Calculated properties

PET-OMat-S (machine-learned potential) gives neutral antisite Se on the S sublattice in SnSSe in Imma (24-atom cell, from the pure elements) a formation energy of 0.07 eV. GGA-PBEsol gives CsKMnH6 in F-43m a largest spin moment on one atom of 3.061 μB. r²SCAN+rVV10 predicts that HfZrFe4 in P-6m2 has a density of states within about 0.4 eV of the Fermi level of 0.519 states/eV per atom, a spin polarisation near the Fermi level of -1.48 % and a largest spin moment on one atom of 2.417 μB. PBE+D3(BJ) gives the (110) surface plane of aluminum antimonide (AlSb) (8.7 Å film) an electron affinity of 3.96 eV. In experiments on it, the electron affinity is 3.65 eV (single crystal, (110) face, photoelectric threshold minus gap). GGA-PBE predicts that a (111) slab of calcium fluoride (CaF2) (about 13 Å thick, with Cl for the outermost F) has a mean distance to the nearest neighbour of 2.445 Å, a height between the outermost atoms of 12.66 Å and a distance from a replaced site to the nearest atom of the rest of the film of 2.717 Å. GGA-PBE predicts that C at the N position in zirconium nitride (ZrN) in I4/mmm (under -3% of biaxial strain in the (001) plane, 6.25% C) has a density of states within about 0.4 eV of the Fermi level of 0.303 states/eV per atom. AM05 gives a neutral vacancy on the Ge sublattice (site 8 of 9) in ordered Sn0.1Ge0.9 in Cm (30-atom cell) a density of states within about 0.4 eV of the Fermi level of 0.230 states/eV per atom. r²SCAN predicts that a (100)-oriented Sc2Ni2In surface in P4/mbm (7.1 Å film) has a work function of 3.38 eV. r²SCAN gives a (100)-oriented polar orthorhombic hafnia surface in Pca21 (10.4 Å film) an electron affinity of 2.75 eV. Experimentally, HfO2 (phase not stated) has an electron affinity of 2.7 eV. GGA-PBEsol gives a (11-20)-oriented InGaPAs surface in P3m1 (8.1 Å film) an ionization energy of 5.23 eV. GGA-PBE gives a neutral vacancy on the Ta sublattice (3-fold site) in ordered Ta0.5Nb0.5N in Cm (24-atom cell) a mean outward shift of the defect site's first shell of neighbours of 0.080 Å and a largest shift of a host atom of 0.093 Å. LDA predicts that a freestanding sheet of NiIBr in R3m (2 layers) has a computed band gap of 0.00 eV. RPBE+D3 predicts that the (100) surface of Si3C2Ge in Imm2 (9.6 Å film) has an ionization energy of 5.18 eV. GGA-PBEsol predicts that B at the C position (next to 2 Ta and 4 W) in TaW3C4 in Pmm2 (1 in 16) has a density of states within about 0.4 eV of the Fermi level of 0.387 states/eV per atom. PW91 predicts that Si at the P position (site 3 of 5) in ordered Ga0.2Al0.8P in Cm (1 in 15) (remark: doubtful: it includes the strain energy of another functional's geometry) has a substitution energy of 2.45 eV. GGA-PBEsol predicts that the (11-20) surface of rhombohedral Bi in R-3m (11.3 Å film) has a work function of 4.28 eV. Experimentally, Bi (R-3m) has a work function of 4.4 eV (average over several experimental determinations). r²SCAN+rVV10 predicts that V substituting for Cr in CrWCN in Pmm2 (25% V) has a density of states within about 0.4 eV of the Fermi level of 0.349 states/eV per atom. optB88-vdW gives I at the Te position (next to 1 Hf and 2 Ta) in HfTaTe4 in P2/m (25% I) a density of states within about 0.4 eV of the Fermi level of 0.657 states/eV per atom. GGA-PBEsol gives a neutral vacancy on the Sn sublattice in Fe3Sn in P63/mmc (24-atom cell) a density of states within about 0.4 eV of the Fermi level of 0.752 states/eV per atom, a spin polarisation near the Fermi level of -26.57 %, a net spin moment of the cell of 41.13 μB and a largest spin moment on one atom of 2.367 μB. SevenNet-l3i5 (machine-learned potential) predicts that a neutral N vacancy (next to 1 Al and 3 Ga) in GaAlN2 in P3m1 (32-atom cell, from the pure elements) has a formation energy of 4.82 eV. GGA-PBE gives a neutral vacancy on the Pd sublattice in PdTeSe in P3m1 (27-atom cell) a density of states within about 0.4 eV of the Fermi level of 0.461 states/eV per atom. WC gives a (001)-oriented YInN2 surface in I41/amd (4.6 Å film) (remark: doubtful: the k-mesh, or the interpolation on it, may be too coarse) a work function of 3.58 eV. LDA predicts that ordered BSi6.5Sn7.5 in P1 (far pair) (remark: doubtful: it includes the strain energy of another functional's geometry) has an interaction energy of the pair (negative for attraction) of 0.018 eV. GGA-PBEsol predicts that a (001)-oriented rocksalt nickel(II) oxide surface (10.2 Å film) (remark: not the ground state) has a work function of 4.41 eV. As measured, NiO (NaCl type, Fm-3m) has a work function of 5.55 eV.